First-principles data

With r²SCAN, we obtain for yttrium dodecaboride (Fm-3m, no. 225) (geometry optimized at the r²SCAN level) a ρ₀λ product (constant mean free path approximation) of 18.6 ×10⁻¹⁶ Ω m².

Calculations on IrTiGe (Pnma, no. 62) (r²SCAN geometry, b < a < c setting) with LAK yield a (ρ₀λ)_a, constant mean free path of 23.0 ×10⁻¹⁶ Ω m², a ρ₀λ product along b (constant mean free path approximation) of 18.9 ×10⁻¹⁶ Ω m², a ρ₀λ product along c (constant mean free path approximation) of 12.7 ×10⁻¹⁶ Ω m² and a ρλ (constant λ, from direction-averaged σ) of 17.1 ×10⁻¹⁶ Ω m².

Calculations on InCu<sub>4</sub>Mg (F-43m, no. 216) (geometry optimized at the r²SCAN level) with GGA-PBEsol yield a ρ₀λ product (constant mean free path approximation) of 8.62 ×10⁻¹⁶ Ω m².

With r2SCAN+SOC, we obtain for PdNiSi (P-62m, no. 189) (geometry optimized at the r²SCAN level) a (ρ₀λ)_a, constant mean free path of 21.7 ×10⁻¹⁶ Ω m², a ρ₀λ product along c (constant mean free path approximation) of 15.9 ×10⁻¹⁶ Ω m² and a ρλ (constant λ, from direction-averaged σ) of 19.4 ×10⁻¹⁶ Ω m².

With r²SCAN, we obtain for SnGaSr (P6<sub>3</sub>/mmc, no. 194) (geometry optimized at the r²SCAN level) a (ρ₀λ)_a, constant mean free path of 93.1 ×10⁻¹⁶ Ω m², a ρ₀λ product along c (constant mean free path approximation) of 44.8 ×10⁻¹⁶ Ω m² and a ρλ (constant λ, from direction-averaged σ) of 68.5 ×10⁻¹⁶ Ω m².

Calculations on Ti<sub>2</sub>GeC MAX phase (geometry optimized at the r²SCAN level) with HSE yield a (ρ₀λ)_a, constant mean free path of 11.2 ×10⁻¹⁶ Ω m², a ρ₀λ product along c (constant mean free path approximation) of 15.9 ×10⁻¹⁶ Ω m² and a ρλ (constant λ, from direction-averaged σ) of 12.4 ×10⁻¹⁶ Ω m².

With r2SCAN+SOC, we obtain for Ta5Sb4 (I4/m) (r2SCAN structure) a (ρ₀λ)_a, constant mean free path of 35.8 ×10⁻¹⁶ Ω m², a ρ₀λ product along c (constant mean free path approximation) of 24.0 ×10⁻¹⁶ Ω m² and a ρλ (constant λ, from direction-averaged σ) of 30.8 ×10⁻¹⁶ Ω m².

With LAK, we obtain for Ni<sub>2</sub>YGe<sub>2</sub> (I4/mmm, no. 139) (remark: not checked against measurements) a (ρ₀λ)_a, constant mean free path of 12.3 ×10⁻¹⁶ Ω m², a ρ₀λ product along c (constant mean free path approximation) of 9.43 ×10⁻¹⁶ Ω m² and a directionally averaged resistivity–mean free path product, constant-λ approximation of 11.2 ×10⁻¹⁶ Ω m².